DFT results

Task: estimate the r²SCAN result for a Ga atom (bonded to 4 O; 3.19 Å from the defect) at interstitial H (charge -1; as H on metal; nearest metals Ga at 1.5 Å, Ga at 2.5 Å, Ga at 2.8 Å, Ga at 3.0 Å and Ga at 3.1 Å) in gallium zinc oxide (amorphous, 2 Ga per 1 Zn) (remark: such values missed their lab check; a learned potential made the glass; usually not the lowest form at this charge; the sign means little, as η is near 1).
Answer: ⁷¹Ga quadrupolar coupling constant C_Q 11.8 MHz and asymmetry parameter η of the electric field gradient tensor 0.93

Task: estimate the LAK on r2SCAN geometries result for a Ga atom (bonded to 4 O; 3.96 Å from the defect) at interstitial H (charge -1; as H on metal; nearest metals Zn at 1.6 Å, Ga at 1.7 Å, Ga at 3.0 Å, Ga at 3.1 Å and Ga at 3.6 Å) in gallium zinc oxide (amorphous, 5 Ga per 1 Zn) (remark: such values missed their lab check; a learned potential made the glass; usually not the lowest form at this charge).
Answer: ⁷¹Ga quadrupolar coupling constant C_Q -22.8 MHz

Task: estimate the HSE06 on r2SCAN geometries result for a Ga atom (with a share of the trapped electrons; neighbours O at 1.92, 1.94, 2.04 and 2.21 Å; nearest metal Ga at 2.64 Å; 1.66 Å from the defect) at an O vacancy (charge 0; the missing O was bonded to 1 In and 3 Ga; nearest metals Ga at 1.6 Å, Ga at 1.7 Å, Ga at 2.3 Å, In at 2.7 Å and Ga at 3.2 Å) in indium gallium oxide (amorphous, 1 In per 2 Ga) (remark: such values missed their lab check; a learned potential made the glass).
Answer: ⁷¹Ga quadrupolar coupling constant C_Q -17.6 MHz and asymmetry parameter η of the electric field gradient tensor 0.75

Q: What does LAK on r2SCAN geometries give for a Ga atom (neighbours O at 1.81, 1.87 and 1.87 Å; H at 1.59 Å; nearest metal Zn at 2.93 Å; 1.59 Å from the defect) at an O vacancy holding one H (charge -1; as H on metal; the missing O was bonded to 2 Ga and 1 Zn; nearest metals Ga at 1.8 Å, Ga at 1.8 Å, Zn at 2.4 Å, Zn at 3.0 Å and Zn at 3.3 Å) in gallium zinc oxide (amorphous, 1 Ga per 1 Zn) (remark: such values missed their lab check; a learned potential made the glass; metals trap two of the electrons)?
A: The ⁷¹Ga quadrupolar coupling constant C_Q is -16.1 MHz and the asymmetry parameter η of the electric field gradient tensor is 0.34.

Task: estimate the LAK on r2SCAN geometries result for a Ga atom (neighbours O at 1.86, 1.90, 1.90, 1.91 and 2.05 Å; nearest metal Ga at 2.67 Å; 2.1 Å from the defect) at an O vacancy (charge +2; the missing O was bonded to 3 Ga; nearest metals Ga at 2.1 Å, Ga at 2.5 Å, Ga at 2.8 Å, Ga at 3.1 Å and Ga at 3.2 Å) in indium gallium oxide (amorphous, 1 In per 5 Ga) (remark: such values missed their lab check; a learned potential made the glass).
Answer: ⁷¹Ga quadrupolar coupling constant C_Q 25.1 MHz and asymmetry parameter η of the electric field gradient tensor 0.84

Task: estimate the HSE06 on r2SCAN geometries result for a Ga atom (bonded to 4 O; 3.08 Å from the defect) at interstitial H (charge +1; as a hydroxyl; nearest metals In at 2.4 Å, In at 2.4 Å, In at 3.0 Å, Ga at 3.1 Å and Ga at 3.1 Å) in amorphous In-Ga oxide (In:Ga = 2:1) (remark: such values missed their lab check; a learned potential made the glass).
Answer: ⁷¹Ga quadrupolar coupling constant C_Q 7.5 MHz

Q: What does r²SCAN give for a Ga atom (bonded to 4 O; 2.74 Å from the defect) at an O vacancy with one H 3.4 Å away (charge -1; as H on metal; the missing O was bonded to 1 Ga and 2 Zn; the metals nearest to the vacant site are Zn at 1.6 Å, Zn at 1.7 Å, Zn at 2.1 Å, Zn at 2.2 Å and Zn at 3.3 Å) in amorphous In-Ga-Zn oxide (In:Ga:Zn = 1:1:4) (remark: such values missed their lab check; a learned potential made the glass; it may ionize in a larger cell; metals trap two of the electrons, and in HSE06 such forms are almost never as stable as charge +1; includes a lasting rearrangement of the glass)?
A: The ⁷¹Ga quadrupolar coupling constant C_Q is 8.8 MHz and the asymmetry parameter η of the electric field gradient tensor is 0.72.

Q: What does r2SCAN with semicore states give for a Ga atom (bonded to 5 O at 1.88 to 2.10 Å) in amorphous In-Ga-Zn oxide (In:Ga:Zn = 2:3:1) (defect-free, quenched sample 4) (remark: such values missed their lab check; a learned potential made the glass)?
A: The ⁷¹Ga quadrupolar coupling constant C_Q is 22.1 MHz.

Task: estimate the r²SCAN result for a Ga atom (bonded to 4 O; 3.04 Å from the defect) at an O vacancy holding one H (charge +1; as H on metal; the missing O was bonded to 1 In and 2 Ga; nearest metals Ga at 1.7 Å, Ga at 2.1 Å, In at 2.5 Å, Ga at 3.0 Å and Zn at 3.6 Å) in amorphous In-Ga-Zn oxide (In:Ga:Zn = 3:2:1) (remark: such values missed their lab check; a learned potential made the glass).
Answer: ⁷¹Ga quadrupolar coupling constant C_Q 9.6 MHz and asymmetry parameter η of the electric field gradient tensor 0.89

Q: What does HSE06 on r2SCAN geometries give for a Ga atom (bonded to 4 O; to 5 O without the defect; 3.31 Å from the defect) at an O vacancy with one H 2.1 Å away (charge -1; as H on metal; the missing O was bonded to 3 Ga; the metals nearest to the vacant site are Ga at 1.7 Å, In at 1.7 Å, Ga at 2.7 Å, Ga at 3.3 Å and Ga at 3.4 Å) in amorphous In-Ga oxide (In:Ga = 1:1) (remark: such values missed their lab check; a learned potential made the glass; metals trap two of the electrons, and in HSE06 such forms are almost never as stable as charge +1; includes a lasting rearrangement of the glass)?
A: The ⁷¹Ga quadrupolar coupling constant C_Q is 11.9 MHz.

Task: estimate the HSE06 on r2SCAN geometries result for a Ga atom (bonded to 4 O; 3.27 Å from the defect) at two interstitial H from a split H2 (charge 0; as one H on metal and a hydroxyl; the metals nearest to either H are Zn at 1.6 Å, Zn at 1.9 Å, Ga at 2.3 Å, Zn at 2.5 Å and In at 2.7 Å) in amorphous In-Ga-Zn-O (In:Ga:Zn = 3:1:2) (remark: such values missed their lab check; a learned potential made the glass; includes a lasting rearrangement of the glass).
Answer: ⁷¹Ga quadrupolar coupling constant C_Q 17.5 MHz

Q: What does HSE06 on r2SCAN geometries give for a Ga atom (bonded to 5 O; to 4 O without the defect; 4.00 Å from the defect) at interstitial H (charge -1; as H on metal; nearest metals Zn at 1.7 Å, Zn at 1.7 Å, Ga at 2.6 Å, Ga at 3.1 Å and In at 3.3 Å) in amorphous In-Ga-Zn-O (In:Ga:Zn = 1:4:1) (remark: such values missed their lab check; a learned potential made the glass; usually not the lowest form at this charge)?
A: The ⁷¹Ga quadrupolar coupling constant C_Q is -13.1 MHz.

Task: estimate the HSE06 on r2SCAN geometries result for a Ga atom (bonded to 4 O; 2.38 Å from the defect) at interstitial H (charge +1; as a hydroxyl; nearest metals Ga at 2.4 Å, Zn at 2.5 Å, Zn at 2.5 Å, Zn at 2.7 Å and Zn at 2.7 Å) in gallium zinc oxide (amorphous, 1 Ga per 2 Zn) (remark: such values missed their lab check; a learned potential made the glass; includes a lasting rearrangement of the glass).
Answer: ⁷¹Ga quadrupolar coupling constant C_Q 14.6 MHz

Task: estimate the r²SCAN result for a Ga atom (bonded to 5 O; 3.52 Å from the defect) at interstitial H (charge -1; as H on metal; nearest metals Ga at 1.6 Å, Ga at 2.5 Å, Ga at 3.0 Å, Ga at 3.2 Å and Ga at 3.3 Å) in amorphous Ga2O3 (remark: such values missed their lab check; a learned potential made the glass; usually not the lowest form at this charge; includes a lasting rearrangement of the glass; the sign means little, as η is near 1).
Answer: ⁷¹Ga quadrupolar coupling constant C_Q 23.9 MHz and asymmetry parameter η of the electric field gradient tensor 0.95

Q: What does LAK on r2SCAN geometries give for a Ga atom (bonded to 4 O; 2.31 Å from the defect) at interstitial H (charge -1; as a hydroxyl; nearest metals Ga at 2.3 Å, In at 2.7 Å, In at 2.8 Å, In at 2.9 Å and In at 3.1 Å) in amorphous In-Ga oxide (In:Ga = 3:1) (remark: such values missed their lab check; a learned potential made the glass; metals trap two of the electrons, and in HSE06 such forms are almost never as stable as charge +1; includes a lasting rearrangement of the glass)?
A: The ⁷¹Ga quadrupolar coupling constant C_Q is -20.9 MHz.

Q: What does r²SCAN give for a Ga atom (bonded to 4 O; to 5 O without the defect; 2.95 Å from the defect) at an O vacancy with one H 4.2 Å away (charge -1; as H on metal; the missing O was bonded to 1 In and 2 Ga; the metals nearest to the vacant site are Zn at 1.7 Å, In at 1.8 Å, In at 2.3 Å, In at 2.4 Å and Ga at 3.5 Å) in amorphous In-Ga-Zn-O (In:Ga:Zn = 4:1:1) (remark: such values missed their lab check; a learned potential made the glass; metals trap two of the electrons, and in HSE06 such forms are almost never as stable as charge +1)?
A: The ⁷¹Ga quadrupolar coupling constant C_Q is 22.5 MHz and the asymmetry parameter η of the electric field gradient tensor is 0.59.

Task: estimate the LAK on r2SCAN geometries result for a Ga atom (bonded to 4 O; 3.08 Å from the defect) at an O vacancy holding one H (charge -1; as H on metal; the missing O was bonded to 1 In and 2 Ga; nearest metals Ga at 1.9 Å, Ga at 1.9 Å, Zn at 3.0 Å, Ga at 3.1 Å and Ga at 3.2 Å) in amorphous In-Ga-Zn-O (In:Ga:Zn = 1:2:1) (remark: such values missed their lab check; a learned potential made the glass; it may ionize in a larger cell; metals trap two of the electrons, and in HSE06 such forms are almost never as stable as charge +1; includes a lasting rearrangement of the glass).
Answer: ⁷¹Ga quadrupolar coupling constant C_Q 16.7 MHz

Q: What does HSE06 on r2SCAN geometries give for a Ga atom (bonded to 4 O; 3.77 Å from the defect) at interstitial H (charge -1; as H on metal; nearest metals Zn at 1.5 Å, Zn at 2.0 Å, Zn at 2.7 Å, Zn at 2.8 Å and Zn at 3.0 Å) in gallium zinc oxide (amorphous, 1 Ga per 5 Zn) (remark: such values missed their lab check; a learned potential made the glass; usually not the lowest form at this charge)?
A: The ⁷¹Ga quadrupolar coupling constant C_Q is 12.0 MHz.